Task: estimate the rev-vdW-DF2 result for the band of the As-H stretch of AsH2 bonded to Si (the higher in wavenumber of 2 such; one mode per cell) at the reacting site after the step AsH3(g) → AsH2* + H* (at the two atoms of one dimer (bare Si and bare Sn)) on bare silicon (001) surface with a 2×1 reconstruction (2.4 nm² cell) (remark: the product may have lower forms).
Answer: harmonic wavenumber 2055 cm-1

Q: What does PBEsol at r²SCAN's lattice give for Be on Si's site next to interstitial O in 4H-SiC in P63mc (4H polytype, charge -1, Cs symmetry, local vibrational mode: the 2nd highest of 4, mostly of atoms other than the defect's O and Be)?
A: The harmonic wavenumber is 1000 cm-1.

Q: What does r²SCAN+rVV10 give for the band of the skeletal bend at N bonded to two C and two Ir (mixed with the skeletal bend at Ir bonded to 9 Ir and N; the 3rd highest in wavenumber of 3 such; one mode per cell) at the reacting site after the step Hf(NMe2)4 → Hf(NMe2)3* + NMe2* on bare (111)-oriented Ir (1.0 nm² cell) (remark: such values missed their lab check in r2SCAN+rVV10; the product may have lower forms)?
A: The harmonic wavenumber is 329 cm-1 and the harmonic wavenumber with D in place of H is 296 cm-1.

Task: estimate the rev-vdW-DF2 result for the band of the symmetric Mo-Cl stretch of Cl bonded to Mo (mixed with the skeletal bend at Mo bonded to two Cl, N and two O; one mode per cell) at the reacting site after the step O-MoOCl3* + NH3 → O-MoOCl2(NH2)* + HCl (earlier: MoOCl4 binds at O-H and loses Cl as HCl) on α-cristobalite SiO2(101) surface with 4.9 single silanol groups per nm² (1.6 nm² cell) (remark: such values missed their lab check in r2SCAN+rVV10; the product may have lower forms; less sure, as it couples to atoms that were held).
Answer: harmonic wavenumber 336 cm-1